Within HSE06 (partly with r2SCAN force constants) + T-matrix and Boltzmann transport, tantalum substituting for boron in BN [#216] (defect conc. 1E20/cm³, zero charge, 2 unpaired e⁻) (remark: the same calculation in r2SCAN missed its lab check; leaves out scattering by the defect's spin or reorientation; the force constants are rough) is found to have a lattice thermal conductivity at room temperature with defect scattering from the mass difference only of 334 W/mK and a lattice thermal conductivity κL at room temperature including only the force-constant perturbation of the defect of 321 W/mK.
Within optB88-vdW//rev-vdW-DF2, the step with initial state cyclo[C(CC)CHCH(O)CHCH]* and final state CHCHCH(O)CHCCC* on Ru (10-11) (remark: the same calculation in rev-vdW-DF2 missed its lab check) is found to have an activation energy from the adsorbed reactant of 1.17 eV.
a free-standing (001) film of 8 cation layers cut from tetragonal (P42/nmc) HfO2 (indexed on a 3.6 × 3.6 × 5.2 Å cell, with 2 H2O taken up on each face per 25 Å² cell) was studied in r2SCAN on r2SCAN+rVV10 geometries (remark: not checked against measurements), where its E_rel of the parent crystal (reference: bulk monoclinic P21/c) equals 147.5 meV per cation.
Within rev-vdW-DF2//r2SCAN+rVV10, the reaction OH* + BuNH2 → C4H10N* + H2O (BuNH2 = butylamine) on methylated amorphous SiO2 with 2.8 × 10¹⁴ Si-CH3/cm² and 1.4 × 10¹⁴ OH/cm² (SiOCH model) (in-plane cell area 1.45 nm²) (remark: r2SCAN+rVV10 missed its lab check on barriers; one patch of a glass that a learned potential made; the slab may have a lower form) is found to have an activation barrier relative to the adsorbed state of 1.52 eV and an apparent barrier (transition state vs. separated reactants) of 0.49 eV.
Within RPBE ΔSCF on r2SCAN+rVV10 geometries, a surface Si atom (bonded to Si, and to 3 O of the adsorbate; 0.5 Å above the adsorbate-free surface's top heavy atom) beside reacted O3 (split into 3 × O (on Si and Ti)) on bare, unpassivated (001) surface of the C54 polymorph of TiSi2 (adsorption density 0.64 nm⁻²) (remark: its lab check passed, but had no case like this; the thin slab distorts; the surface is metastable, as it has a lower form; other products may be lower) is found to have a Si 2p3/2 core-level binding energy relative to EF (calibrated against one experimental peak) of 101.04 eV and a ΔBE(Si 2p3/2) vs. the substrate peak of 1.96 eV.
Within r2SCAN+rVV10//rev-vdW-DF2, the reaction iPr-amd* → CH3CH(CH3)NC(CH2)NCH(CH3)CH3* + H* on Si-terminated CoSi2(111) (iPr-amd: N,N'-diisopropylacetamidinate) (remark: not checked against measurements) is found to have a ΔEr (each adsorbed species calculated separately) of 0.16 eV.
Within PBE0-D3(BJ)//ωB97X-D3(BJ), the gas-phase dissociation Pd(PMe3) → Pd + PMe3 (remark: not checked against measurements) is found to have a BDE at 0 K of 2.11 eV.
Within r2SCAN on HSE06 geometries, gallium on the nitrogen site in wurtzite GaN (charge 0, spin 1, about C3v symmetry, nucleus: Ga with 3 N at 1.92 to 1.94 Å and 1 Ga at 2.30 Å, 2.3 Å from the atom with the most spin, mean of 3 alike) (remark: the isotropic part lacks core polarization; in a test radical the isotropic part was over 25% off the all-electron value) is found to have a ⁶⁹Ga isotropic hyperfine coupling of 241 MHz and a ⁶⁹Ga anisotropic hyperfine parameter b (A∥ = a + 2b) of 34.3 MHz.
the loss of one N atom from adsorbed CH3C(N)(O)N to the Cu(111) surface, leaving CH3C(O)N* and N* was studied in harmonic transition-state theory on r2SCAN+rVV10//rev-vdW-DF2 (remark: the same calculation in rev-vdW-DF2 missed its lab check on barriers), where its log10 k_fwd (s⁻¹) at 200 °C equals 10.5, its log10 k_fwd (s⁻¹) at 300 °C equals 11.0, its log10 k_fwd (s⁻¹) at 400 °C equals 11.3 and its log10 of the reverse rate coefficient in s⁻¹ per surface site at 300 °C, for unit coverages of the reacting species equals -1.3.
Within r2SCAN+rVV10, 4-atom Al nucleus on an Ag(111) substrate (best structure from the search, no reaction with the substrate) (remark: this method missed its lab check) is found to have a binding energy per atom relative to isolated adatoms (positive = bound) of 0.62 eV, an energy required to detach a single atom from the cluster onto the bare surface as an isolated adatom of 0.98 eV, a per-atom energy with the bulk metal as zero of 0.47 eV, a cohesive energy per atom of the adsorbed cluster, including its bonding to the surface, vs. free atoms (positive = bound) of 3.26 eV and a splitting energy into 2-atom + 2-atom adsorbed clusters of 1.17 eV.
the asymmetric 52.2° grain boundary (3 -4 0)/(2 -11 10) (Σ75) in CsCl-type IrAl was studied in DFT-r2SCAN, where its excess volume per area, ΔV/A equals 0.53 Å, its shortest Al–Al interatomic distance equals 2.58 Å, its shortest Al-Ir contact equals 2.35 Å and its shortest Ir–Ir interatomic distance equals 2.68 Å.
OH⁻-mediated Si–O bond scission in the SiO2 model cluster Si(OH)3-OSi(OH)F2 in water (plus 3 explicit H2O, etchant conc. 1 M, proceeding associatively) was studied in PBE0-D3(BJ)/SMD//B3LYP-D4 (remark: this method missed its lab check), where its effective activation Gibbs energy at 25 °C (maximum rise above the lowest preceding minimum, reactants included) equals 67.8 kJ mol⁻¹ and its per-bond log10 TST rate (rate in s⁻¹) for 1 M etchant at T = 25 °C equals 0.9.
the transition state for the insertion reaction MoO2Br2 + SiF2 → MoO2(SiBrF2)Br in the gas phase (singlet-state reaction) was studied in ωB97X-D3(BJ), where its breaking Mo–Br bond length equals 2.42 Å, its Mayer bond order for the Mo-Br bond being cleaved equals 0.97, its interatomic distance R(Mo-Si) of the incipient bond equals 3.37 Å, its Mayer bond order of the developing molybdenum–silicon bond equals 0.19, its interatomic distance R(Si-Br) of the incipient bond equals 3.15 Å and its Mayer bond order of the developing silicon–bromine bond equals 0.10.
the reaction CH3C(O)OOH + Si(GeH3)(SiH3)2(SiH2OH) → CH3COOH + Si(GeH3)(SiH3)2(OSiH2OH) in aqueous solution (1 M undissociated species in pure water, implicit solvent only) was studied in LC-ωPBE-D3(BJ)/SMD//B3LYP-D4 (remark: checked against only a few measurements), where its change in Gibbs energy on reaction at 25 °C equals -491.4 kJ mol⁻¹.
Within HISS, interstitial hydrogen in amorphous indium gallium zinc oxide (In:Ga:Zn = 4:1:1) (mean of the samples) (remark: a learned potential made the glass; not checked against measurements; some of its traps are shallow in r2SCAN, and may ionise in a larger cell) is found to have a (+1/-1) charge transition level below the conduction band minimum, between the most stable site of each charge state of -0.53 eV.
Within PBEsol + transition-state theory with r2SCAN vibrations, V_Ta on Ta2Si(211) (CuAl2 prototype, Si termination) (surface atoms displaced to the lowest-energy structure found in the as-cut cell) (remark: the same calculation in r2SCAN missed its lab check on pure metals' adatoms; a lower path may exist; a lower form of the defect may exist; this form of the face wouldn't be stable in equilibrium) is found to have a log10 D_defect (cm²/s) at 300 °C, ∥ [-111] of -41.3, a log10(δD_s / cm³ s⁻¹) at 100 °C along [-111], stoichiometric crystal of -91.8, a log10(δD_s / cm³ s⁻¹) at 300 °C along [-111], stoichiometric crystal of -63.2 and a log10(δD_s / cm³ s⁻¹) at 400 °C along [-111], stoichiometric crystal of -55.3.